CdZnSSe [P3m1] (-0.75% equibiaxial strain in (0001)) was studied in Stillinger-Weber (force field), where its energy difference ΔE with respect to the unstrained lattice equals 1.134 meV/atom and its ⟨σ_∥⟩ (tension positive) equals -1.023 GPa.